Simulation summary

formula & space group & system & theory & remark & result \\
\hline
Hf$_2$NbAg & P4/mmm & neutral Hf monovacancy, 32-atom cell & DFT-r2SCAN & - & density of states within about 0.4 eV of the Fermi energy 0.962 states/eV per atom \\
Sr$_5$Pd$_2$In & Fmmm & Ca dopant on a Sr site (3-fold site), 1 in 20 & DFT-r2SCAN & - & density of states within about 0.4 eV of the Fermi energy 0.503 states/eV per atom \\
A15 niobium stannide & Pm$\bar{3}$n & - & BLYP & - & density of states within about 0.4 eV of the Fermi energy 1.195 states/eV per atom \\
NbRu$_3$Co$_2$Al$_4$ & P4mm & neutral Al monovacancy (site 3 of 4), 40-atom cell & DFT-PBEsol & - & density of states within about 0.4 eV of the Fermi energy 0.790 states/eV per atom; spin polarisation near the Fermi level -0.67 %; total spin moment per cell 0.149 Bohr magnetons; max. atomic spin moment m$_s$ 0.029 Bohr magnetons \\
W$_3$VS$_7$Se & P3m1 & Te dopant on a Se site, 1 in 4 & rVV10 & - & density of states within about 0.4 eV of the Fermi energy 0.183 states/eV per atom; spin polarisation near the Fermi level -29.45 %; total spin moment per cell 3.271 Bohr magnetons; max. atomic spin moment m$_s$ 0.754 Bohr magnetons \\
Au$_2$Cu$_4$Sn$_3$Bi$_3$ & P3m1 & Pt dopant on an Au site (next to 6 Bi and 2 Cu), 1 in 6 & HSE12 & - & density of states within about 0.4 eV of the Fermi energy 0.356 states/eV per atom \\
ZrAl$_8$B$_{18}$ & C2/m & close pair & optB88-vdW & - & density of states within about 0.4 eV of the Fermi energy 0.138 states/eV per atom \\
CaLaBi6 & P4/mmm & neutral Bi vacancy (next to 8 Bi and 4 La), 32-atom cell & DFT-r2SCAN & - & density of states within about 0.4 eV of the Fermi energy 0.560 states/eV per atom \\
Ba2Ir3O9 & I23 & Co substituting for Ir, 1 in 6 & DFT-HSE06 & doubtful: the cells may be in different spin or electronic states, so their differences needn't come from the stated change & density of states within about 0.4 eV of the Fermi energy 0.046 states/eV per atom \\
Ca$_2$Rh$_3$Zn & R$\bar{3}$m & - & optB88-vdW & - & density of states within about 0.4 eV of the Fermi energy 0.870 states/eV per atom \\
Hf$_6$CuGa$_2$ & P$\bar{6}$2m & neutral antisite Ga on the Hf sublattice (14-fold site), 27-atom cell & optB86b-vdW & - & density of states within about 0.4 eV of the Fermi energy 0.873 states/eV per atom \\
Co$_7$Ni$_2$Cu & P3m1 & - & DFT-HSE06 & - & density of states within about 0.4 eV of the Fermi energy 0.311 states/eV per atom; spin polarisation near the Fermi level -26.86 %; max. atomic spin moment m$_s$ 2.177 Bohr magnetons \\
Sc$_8$Bi$_3$AsTe$_4$ & R$\bar{3}$m & Cl dopant on a Te site (site 1 of 2), 1 in 8 & DFT-r2SCAN & - & density of states within about 0.4 eV of the Fermi energy 0.543 states/eV per atom \\
Ta$_3$Mo$_5$C$_4$N$_4$ & Cm & B dopant on a C site (site 3 of 3), 1 in 8 & DFT-PBEsol & - & density of states within about 0.4 eV of the Fermi energy 0.315 states/eV per atom \\
δ-Al3Ni2 & P-3m1 & Ga substituting for Ni, 1 in 12 & AM05 & - & density of states within about 0.4 eV of the Fermi energy 0.246 states/eV per atom \\
RuCo3Si8 & Fmmm & - & r²SCAN+rVV10 & - & density of states within about 0.4 eV of the Fermi energy 0.410 states/eV per atom \\
MgTi$_5$Ni$_6$ & C2/m & Ta dopant on a Ti site (site 2 of 3), 1 in 10 & DFT-HSE06 & - & density of states within about 0.4 eV of the Fermi energy 0.575 states/eV per atom \\
Nb$_3$Te & Pm$\bar{3}$n & As dopant on a Nb site, 2.08% As & DFT-r2SCAN & - & density of states within about 0.4 eV of the Fermi energy 0.523 states/eV per atom \\
Zr3CoAl3Sn2 & P31m & - & DFT-PBEsol & - & density of states within about 0.4 eV of the Fermi energy 0.595 states/eV per atom; spin polarisation near the Fermi level -0.90 %; max. atomic spin moment m$_s$ 0.633 Bohr magnetons \\
TiNbWAl9 & Cm & - & HSE03+SOC & - & density of states within about 0.4 eV of the Fermi energy 0.161 states/eV per atom \\
Ca$_2$Pd$_9$Bi & P4/mmm & Zn dopant on a Pd site (site 1 of 4), 1 in 18 & r²SCAN+SOC & - & density of states within about 0.4 eV of the Fermi energy 0.553 states/eV per atom \\
Ni5As & C2/m & Sb substituting for As, 1 in 6 & DFT (LDA) & - & density of states within about 0.4 eV of the Fermi energy 1.338 states/eV per atom \\
HfTa$_2$Cr$_8$Al & P3m1 & - & optB86b-vdW & - & density of states within about 0.4 eV of the Fermi energy 0.829 states/eV per atom \\
NiSn$_2$ & Fm$\bar{3}$m & - & DFT-r2SCAN & - & density of states within about 0.4 eV of the Fermi energy 0.425 states/eV per atom \\